triclinic RbHgGeF<sub>6</sub> (space group P-1) by HSE06 -> electronic permittivity 1.99, lowest optical vibration at Γ 28 cm⁻¹, highest vibration at Γ, with the longitudinal shift 701 cm⁻¹
monoclinic gold vanadium oxide AuVO<sub>3</sub> (space group C2/m) by r2SCAN+rVV10 -> static permittivity 10.5
cubic La<sub>3</sub>Lu intermetallic (space group Pm-3m) by PBEsol -> mean linear thermal expansion at 300 K in the full quasi-harmonic approximation by PBEsol 9.5 10⁻⁶/K, share of the other modes' expansion at 300 K that stiffening modes cancel, by PBEsol 2 %
rhombohedral samarium indium selenide SmInSe<sub>2</sub> (space group R-3m), temperature: 300, carriers: holes, doping: 19 by phonons at Γ and the response to a field (PBEsol) -> static permittivity, as AMSET was given it 28.5, polar phonon's effective energy 19 meV